DFT results

formula & case & method & remark & charge state stable throughout the band gap of amorphous InGaZnO₄ [e] \\
\hline
an O vacancy near the interface of amorphous Al2O3 on amorphous InGaZnO4 & 0.4 Å into the amorphous Al2O3 from interface 2, at a site bonded to 2 Al + 2 In & HISS & one site in one model; shallow levels aren't counted; includes a wider rearrangement of the stack; a lower structure may be missing & 2 \\
near-interfacial V_O in an amorphous SiO₂/InGaZnO₄ bilayer, both layers amorphous & 1.6 Å into the amorphous SiO2 from interface 1, at a site bonded to 2 Si + 1 Zn & DFT-r2SCAN & one site in one model; shallow levels aren't counted & 2 \\